DFT results

r2SCAN gives ZrHf3N4 (Pm-3m) (remark: without LO-TO splitting) a top optical phonon of 521 cm-1.
MEAM (force field) predicts that alpha-titanium (at a pressure of 5 GPa) (remark: without LO-TO splitting) has a top optical phonon of 277 cm-1.